Calculated properties

CrMnPt2Cd2 [R3m]
functional: PET-OMat-S (machine-learned potential)
remark: not the ground state
volume: 21.3 Å³/atom

rhombohedral BaTiO3 [#160], +2% strain along the [0001] axis, no transverse cell relaxation
functional: MACE-MPA-0 (machine-learned potential)
energy relative to the unstrained cell: 3.270 meV/atom
uniaxial stress, positive in tension: 3.714 GPa

AlInN2 [#166]
functional: PBEsol
remark: without LO-TO splitting
highest zone-center phonon frequency: 607 cm-1

Ge2BiSb3Te8 [#8]
functional: rev-vdW-DF2
formation energy: -0.13 eV/atom